DFT results

Calculations on PtCu (#187) with PW91 (remark: doubtful: it includes the strain energy of another functional's geometry) yield a formation energy of -0.13 eV per atom.
With PET-OMAD-S (machine-learned potential), we obtain for TiTaC (#74) a formation energy of -0.67 eV per atom.
Calculations on D022 titanium trialuminide (#139) with DFT (PBEsol) yield a formation energy of -0.41 eV per atom. As measured, it has a formation enthalpy of -34 kcal/mol.
With PET-OMat-S (machine-learned potential), we obtain for Mg3SbAs (#67) a formation energy of -0.35 eV per atom.
With optB88-vdW, we obtain for a two-dimensional crystal of InGaS2 (#186) (1 layer thick) (remark: doubtful: it includes the strain energy of another functional's geometry) a formation energy of -0.64 eV per atom.
Calculations on TiVSi4 (#13) with MACE-MPA-0 (machine-learned potential) yield a formation energy of -0.51 eV per atom.
With DFT (PBEsol), we obtain for CoNi2Al3 (#11) a formation energy of -0.65 eV per atom.
Calculations on TiWN2 (#187) with MACE-MPA-0 (machine-learned potential) yield a formation energy of -0.92 eV per atom.